Within vdW-DF-cx, tetragonal SnPd2Cu [P4/mmm, #123] (remark: doubtful: it includes the strain energy of another functional's geometry) is found to have a ΔE_mix vs. Pm-3m Pd3Sn and Pm-3m Cu3Sn of -41.43 meV per atom.